DFT results

monoclinic Nb<sub>6</sub>C<sub>5</sub>, (1 1 -2)-oriented surface by r2SCAN meta-GGA -> γ<sub>surf</sub> 1.69 J/m2
Pb2Mn2O7 (Fd-3m), (311) surface by r2SCAN meta-GGA -> γ<sub>surf</sub> 0.73 J/m2
lithium gallium selenide (P4<sub>1</sub>2<sub>1</sub>2), (0 0 1)-oriented surface by r2SCAN+rVV10 -> γ<sub>surf</sub> 0.50 J/m2
HfTiC (P6<sub>3</sub>/mmc), (0001)-oriented surface by DFT (PBEsol) -> γ<sub>surf</sub> 2.00 J/m2
Ta2NbW5Os (C2/m), (11-2) surface by r2SCAN meta-GGA -> γ<sub>surf</sub> 3.15 J/m2
B2 RhBe, (2 1 0)-oriented surface by r2SCAN meta-GGA -> γ<sub>surf</sub> 2.54 J/m2
Zr<sub>4</sub>N<sub>5</sub>H (Cm), (1 0 1)-oriented surface by DFT (PBEsol) -> γ<sub>surf</sub> 1.26 J/m2
Mg<sub>3</sub>NiGa<sub>3</sub> (C2/m), (0 1 0)-oriented surface, without spin polarization by r2SCAN meta-GGA (remark: perhaps lowered by a distortion) -> γ<sub>surf</sub> 1.01 J/m2
Nb<sub>2</sub>Ni<sub>5</sub>Cu (Pm), (2 0 1)-oriented surface, without spin polarization by r2SCAN meta-GGA -> γ<sub>surf</sub> 2.38 J/m2
IrBe3 (P63/mmc), (10-10) surface by r2SCAN meta-GGA -> γ<sub>surf</sub> 1.61 J/m2
Zr<sub>4</sub>ON<sub>3</sub> (Cmmm), (1 3 0)-oriented surface by r2SCAN meta-GGA -> γ<sub>surf</sub> 1.93 J/m2
Ti<sub>4</sub>Ta<sub>5</sub>W<sub>4</sub>Al<sub>3</sub> (Fm-3m), (1 1 0)-oriented surface by DFT (PBEsol) -> γ<sub>surf</sub> 2.51 J/m2